Calculated properties

1. zinc blende gallium phosphide (No. 216), F-for-P substitution, charge state +2, F relaxed off-center: HSE distance from F to Ga (the 2 nearest Ga among the neighbors of F and of its starting site) 2.06 Å, stretching force constant between F and Ga (the 2 nearest Ga among the neighbors of F and of its starting site) 1.3 eV/Å², distance from F to Ga (the 3rd to 4th nearest Ga among the neighbors of F and of its starting site) 3.29 Å, stretching force constant between F and Ga (the 3rd to 4th nearest Ga among the neighbors of F and of its starting site) -0.5 eV/Å²